First-principles data

CaCd₃Se₄ (space group P-43m, #215) | Boltzmann equation in r2SCAN+rVV10 | r2SCAN BTE coherent share of κ_lat at 300 K: 5.00 % | anisotropy factor κ_lat(max)/κ_lat(min) at T = 300 K from the BTE with the r2SCAN meta-GGA: 1.00 | minimum principal component of κ_ph(300 K) from the BTE at the r²SCAN level: 2.23 W/mK | mean phonon Γ/ω at 300 K (r2SCAN BTE): 2.80 % | isotropically averaged lattice contribution to the thermal conductivity at 300 K (vdW-corrected r2SCAN): 2.23 W/mK
Sr₄SeS₃ (space group C2/m, #12) | Boltzmann equation in r2SCAN | r2SCAN BTE coherent share of κ_lat at 300 K: 2.28 % | anisotropy factor κ_lat(max)/κ_lat(min) at T = 300 K from the BTE with the r2SCAN meta-GGA: 1.23 | minimum principal component of κ_ph(300 K) from the BTE at the r²SCAN level: 5.81 W/mK | mean phonon Γ/ω at 300 K (r2SCAN BTE): 1.16 % | directionally averaged lattice contribution to the thermal conductivity at 300 K (DFT, r2SCAN): 6.52 W/mK
HfGeO4 (space group I41/a) | Boltzmann equation in r2SCAN | r2SCAN BTE coherent share of κ_lat at 300 K: 2.99 % | anisotropy factor κ_lat(max)/κ_lat(min) at T = 300 K from the BTE with the r2SCAN meta-GGA: 1.42 | minimum principal component of κ_ph(300 K) from the BTE at the r²SCAN level: 9.72 W/mK | mean phonon Γ/ω at 300 K (r2SCAN BTE): 1.08 % | r2SCAN BTE lattice thermal conductivity at 300 K, averaged over x, y and z: 12.46 W/mK | isotropically averaged lattice contribution to the thermal conductivity for a crystallite size of 50 nm at 300 K (DFT, r2SCAN): 6.3 W/mK
ErZnAsO (space group P4/nmm, #129) | Boltzmann equation in r2SCAN+rVV10 | r2SCAN BTE coherent share of κ_lat at 300 K: 2.35 % | anisotropy factor κ_lat(max)/κ_lat(min) at T = 300 K from the BTE with the r2SCAN meta-GGA: 2.52 | minimum principal component of κ_ph(300 K) from the BTE at the r²SCAN level: 3.02 W/mK | mean phonon Γ/ω at 300 K (r2SCAN BTE): 2.26 % | isotropically averaged lattice contribution to the thermal conductivity at 300 K (vdW-corrected r2SCAN): 6.1 W/mK